Simulation summary

Formula  Space group  Method  Anisotropy field in r2SCAN [T]  Magnetic hardness κ in r2SCAN  Bound on the energy product in r2SCAN [kJ/m³]  Magnetisation μ0M in r2SCAN [T]
tetragonal Fe3Co2Ga  P4/mmm, tetragonal  r2SCAN meta-GGA  0.6  0.41  630  1.89
tetragonal Ir2MnSb  I4/mmm, tetragonal  r2SCAN meta-GGA  -5.0  0.00  0  0.81
tetragonal MnNi2Pt  P4/mmm, tetragonal  r2SCAN meta-GGA  -1.3  0.00  0  1.26
rhombohedral CrWF6  R3, rhombohedral  r2SCAN meta-GGA  95.1  8.75  77  0.62
tetragonal Rh2MnSb  I4/mmm, tetragonal  r2SCAN meta-GGA  -1.2  0.00  0  0.85
TaMnSb2  P-3m1  r2SCAN meta-GGA  -36.4  0.00  0  0.51